## Mg2SnPb3As4 (space group Pm, monoclinic)
MACE-MPA-0 (machine-learned potential) results
B0: 32 GPa

## Ta3C2As (space group P63/mmc)
PBEsol results
B0: 260 GPa

## Ca2Pd2CoNiP4 (space group C222, orthorhombic)
PBEsol results
B0: 128 GPa

## ZrTa2AlC2 (space group P63/mmc, hexagonal)
PBEsol results
B0: 209 GPa

## D022 TaPt3 (space group I4/mmm)
MACE-MPA-0 (machine-learned potential) results
B0: 297 GPa

## LiScNiGe (space group F-43m)
MACE-MPA-0+D3(BJ) (machine-learned potential) results
B0: 120 GPa

## Ge3Bi2S6 (space group R3m)
rVV10 results
B0: 34 GPa

## NbPd2Al (space group P4/mmm, tetragonal)
HSE06 results
B0: 189 GPa